First-principles data

Formula & Space group & System & Functional & Remark & Result \\
\hline
hexagonal lanthanum oxide & - & W on the La site, in the growth that favours it most & r2SCAN with HSE06 band edges & further charges may be stable & formation energy (charge -3, Fermi level at VBM) 16.60 eV \\
Bi7Ta3O18 & P1, #1 & W on the Ta site, site 1a at 0.83 0.65 0.79, in the growth that favours it most & r2SCAN with HSE06 band edges & - & formation energy (charge +1, Fermi level at VBM) -1.85 eV; formation energy (charge 0, Fermi level at VBM) 0.96 eV; formation energy (charge -1, Fermi level at VBM) 4.26 eV \\
monoclinic hafnium oxide & - & Ti on the Hf site, in the growth that favours it most & r2SCAN with HSE06 band edges & further charges may be stable & formation energy (charge 0, Fermi level at VBM) 0.44 eV; formation energy (charge -1, Fermi level at VBM) 4.45 eV; formation energy (charge -2, Fermi level at VBM) 9.56 eV \\
Sr2MgGe2O7 melilite & - & Sb on the Ge site, in the growth that favours it most & r2SCAN with HSE06 band edges & - & formation energy (charge +1, Fermi level at VBM) -1.67 eV; formation energy (charge 0, Fermi level at VBM) 1.82 eV; formation energy (charge -1, Fermi level at VBM) 5.77 eV \\
dolomite-type barium titanium borate & - & Nb on the Ti site, in the growth that favours it most & r2SCAN with HSE06 band edges & further charges may be stable; The perfect crystal gains by a distortion that a defect or a carrier set off in another calculation, so it is probably unstable at 0 K, and these numbers are for the undistorted form & formation energy (charge +1, Fermi level at VBM) -3.23 eV; formation energy (charge 0, Fermi level at VBM) 0.16 eV \\
elpasolite Cs2NaScF6 & - & O on the F site, in the growth that favours it most & r2SCAN with HSE06 band edges & - & formation energy (charge +1, Fermi level at VBM) -0.17 eV \\
GaN (gallium nitride) & - & K on the Ga site, in the growth that favours it most & r2SCAN with HSE06 band edges & - & formation energy (charge +1, Fermi level at VBM) 5.90 eV; formation energy (charge 0, Fermi level at VBM) 6.75 eV; formation energy (charge -1, Fermi level at VBM) 7.90 eV; formation energy (charge -2, Fermi level at VBM) 9.67 eV \\
SrSc2O4 & Pnma & Fe on Sc's site, site 4c at 0.07 0.25 0.39, in the growth that favours it most & r2SCAN with HSE06 band edges & further charges may be stable & formation energy (charge +2, Fermi level at VBM) -1.93 eV; formation energy (charge +1, Fermi level at VBM) -0.79 eV \\
CuNbO3 & C2/m, #12 & Ti on the Nb site, site 4h at 0 0.2 0.5, in the growth that favours it most & r2SCAN with HSE06 band edges & further charges may be stable & formation energy (charge 0, Fermi level at VBM) 0.61 eV; formation energy (charge -1, Fermi level at VBM) 1.10 eV \\
BaNb2O6 & Pbam & Pm on Ba's site, in the growth that favours it most & r2SCAN with HSE06 band edges & further charges may be stable & formation energy (charge +1, Fermi level at VBM) -2.62 eV \\
SrMg3SiN4 & I41/a, #88 & Eu on the Sr site, in the growth that favours it most & r2SCAN with HSE06 band edges & - & formation energy (charge 0, Fermi level at VBM) 0.04 eV \\
ZnInGaO4 (indium gallium zinc oxide) & R3m, #160 & Gd on the In site, in the growth that favours it most & r2SCAN with HSE06 band edges & further charges may be stable & formation energy (charge 0, Fermi level at VBM) 0.69 eV \\